Simulation summary

Within rVV10, Zr3TiSe2Te6 (P2/m) (+1% biaxial strain in the (001) plane) is found to have a lowest optical phonon at the zone centre (negative if imaginary) of 25.93 cm⁻¹.
VSb2 (vanadium diantimonide) (I4/mcm) (-2% equibiaxial strain in (110)) was studied in PBEsol, where its lowest optical phonon at the zone centre (negative if imaginary) equals 110.4 cm⁻¹.
Within HSE06, HfBa2Se4 (I4/mmm) (+0.5% equibiaxial strain in (001)) is found to have a lowest optical phonon at the zone centre (negative if imaginary) of 19.48 cm⁻¹.
Zn2HgCdSe4 (P-42m) (at the lattice parameters of CdHgZn2S4) was studied in vdW-DF-cx, where its lowest optical phonon at the zone centre (negative if imaginary) equals -46.29 cm⁻¹.
Ga2Al2As3Sb (Cmm2) (+3% uniaxial strain along [010]) was studied in GFN1-xTB (tight binding), where its lowest optical phonon at the zone centre (negative if imaginary) equals 38.57 cm⁻¹.
AlIn2As2Sb (I-4m2) (at p = 4.5 GPa) was studied in PBEsol, where its lowest optical phonon at the zone centre (negative if imaginary) equals 29.16 cm⁻¹, its mean lattice thermal conductivity at 300 K equals 5.183 W/(m K), its lattice thermal conductivity across the c axis at 300 K equals 6.214 W/(m K) and its mean lattice thermal conductivity at 300 K with a single isotope of each element equals 5.190 W/(m K).
Within BEEF-vdW, ScAl2N3 (I-4m2) is found to have a lowest optical phonon at the zone centre (negative if imaginary) of 213.9 cm⁻¹.
Within r2SCAN, Au2Rb5CsBr4 (C2/m) (-1.5% (001) biaxial strain, out-of-plane dimension fixed) is found to have a lowest optical phonon at the zone centre (negative if imaginary) of 32.82 cm⁻¹, a mean electronic relative permittivity of 2.834 and a long-wavelength refractive index (mean over directions) of 1.683.
Within GFN1-xTB (tight binding), WNbSSe3 (P3m1) (-0.8% equibiaxial strain in (0001)) (remark: doubtful: it relaxed to a cell whose proportions differ from the given one's by over 8%) is found to have a lowest optical phonon at the zone centre (negative if imaginary) of 12.29 cm⁻¹.
Li5Mg (P-62m) was studied in SevenNet-0 (machine-learned potential), where its lowest optical phonon at the zone centre (negative if imaginary) equals 108.5 cm⁻¹.
HfNbInAl (P4mm) was studied in HSEsol, where its lowest optical phonon at the zone centre (negative if imaginary) equals 98.06 cm⁻¹.
Within HSE06, L12 Ni3Au is found to have a lowest optical phonon at the zone centre (negative if imaginary) of 141.8 cm⁻¹.
Within HSE06, IrMnTe (F-43m) is found to have a lowest optical phonon at the zone centre (negative if imaginary) of 159.6 cm⁻¹.
ilmenite-type magnesium metasilicate (shear strain of +4.5% between the [11-20] and [0001] directions) was studied in PBEsol, where its lowest optical phonon at the zone centre (negative if imaginary) equals 270.7 cm⁻¹.
BaAuZn2Sn (I4mm) was studied in HSE06, where its lowest optical phonon at the zone centre (negative if imaginary) equals 51.00 cm⁻¹.
Within rVV10, Re3S2SeTe3 (Cm) (at 6 GPa) is found to have a lowest optical phonon at the zone centre (negative if imaginary) of 59.64 cm⁻¹.